DFT results

Q: What does r2SCAN give for N on Ge's site with added H near the interface of pseudomorphic Si0.5Ge0.5 on Si(001) (3.1 Å into the Si0.5Ge0.5 from interface 1) (remark: one site in one model; not checked against measurements)?
A: The binding energy with respect to atomic H (positive = exothermic binding), q = -1 → -1 is 2.51 eV and the Eb vs. free H atom (EF = Ec of Si0.5Ge0.5, > 0 if bound) is 2.51 eV.

Task: estimate the r2SCAN result for near-interface Ge dangling bond (back bonds: 2 Ge, 1 O) in GeO2 on Ge(001) (0.9 Å into the Ge from interface 1, total charge 0, reaction: Ge• + HF → Ge-F + H) (remark: one path at one site in one model; a route with other bond changes is lower; an end point may not be fully relaxed; more than one step, with one saddle converged; the path dips below its start; the path dips below its end; only H's modes are counted, with one too many at the saddle; not checked against measurements).
Answer: ZPE(TS) − ZPE(initial state), H isotope -0.156 eV, zero-point energy correction to the forward activation energy, with deuterium -0.110 eV, zero-point vibrational energy correction to the reverse activation barrier, ordinary hydrogen (¹H) 0.077 eV, zero-point contribution to the barrier of the back reaction with deuterium 0.054 eV, reaction ZPE change, products minus reactants, with ¹H -0.233 eV and ΔZPE of reaction for D -0.165 eV

Task: estimate the r2SCAN on r2SCAN+rVV10 geometries result for the reaction Si-O + NH3 → Si-NH2 + H-O of one molecule with one Si-O bond in a-SiOₓ (x = 1.5, Si44O66 model) (at one 1.61 Å bond picked as typical, with the attacked Si bonded to 4 O, and the leaving O to 2 Si at an angle of 165° to the bond) (remark: barely checked against measurements; the glass is a bond-switching model; other bonds change too; probably about 0.2 eV too low, to judge by coupled cluster on molecules; includes the molecule's move from another atom, where it may react more easily).
Answer: barrier to reaction from the molecule's energetically most favourable state beside the bond 2.60 eV

Task: estimate the r2SCAN result for a complex of Si incorporated on the Al sublattice and Ca incorporated on the Al sublattice (Si_Al–Ca_Al) in sapphire (alumina) (charge -2, C1 symmetry, local vibrational mode: the only one, mainly a stretch of O-Si) (remark: its lab check passed, but had no case like this).
Answer: harmonic wavenumber 940 cm-1, wavenumber ν̃ in the harmonic approximation (Si-30 replacing Si-28 on the defect's Si site) 935 cm-1 and harmonic frequency ω with an O atom 1.66 Å away from the defect's Si labeled as ¹⁸O instead of ¹⁶O 916 cm-1